Calculated properties

Formula; Symmetry; Theory; Remark; Mixing enthalpy with respect to F-43m CsRbSnI6 and F-43m CsRbSnBr6 [meV atom⁻¹]
SnRbCsI4Br2; I-4m2, no. 119; PET-OMAD-S (machine-learned potential); doubtful: the cell and its end members may not have kept one structure; 6.773